Simulation summary

1. MgSi<sub>2</sub>O<sub>5</sub> (space group Cmcm), (001) face, film thickness 9.6 Å: rigid-ion Morse (force field) surface energy σ 1.07 J/m^2
2. V<sub>2</sub>TiHf<sub>2</sub>S<sub>10</sub> (space group P-3m1), bismuth dopant on a vanadium site (Bi<sub>V</sub>), 1 out of 6: vdW-DF2 (remark: doubtful: it includes the strain energy of another functional's geometry) energy of substitution 2.12 eV